Calculated properties

In₂Cs₂Br₅Cl (space group I4mm, No. 107)
functional: r²SCAN+rVV10
formation energy: -1.47 eV per atom

Au₃FeCl₆ (space group P-31m, No. 162)
functional: r²SCAN+U+rVV10
formation energy: -0.44 eV per atom

IrTe₆I₃ (space group R-3c, No. 167)
functional: r²SCAN+rVV10
density: 6.45 g/cm³
energy above competing phases: -21 meV/atom
cohesive energy: 2.91 eV/atom

LiScCl2 (space group P63/mmc)
functional: r²SCAN
shear modulus: 38.4 GPa
Young's modulus: 92 GPa